## α-SnS in Pnma, Nd on Sn's site, in the growth that favours it most
r2SCAN+rVV10 with HSE06 band edges results
remark: further charges may be stable
formation energy (E_F = E_g/2): 0.84 eV

## aluminum tantalate in Pbcn, No. 60, point defect F(O), 8d site (0.23, 0.19, 0.08), growth conditions most favorable to the defect
r2SCAN with HSE06 band edges results
remark: further charges may be stable
formation energy (E_F = E_g/2): -1.05 eV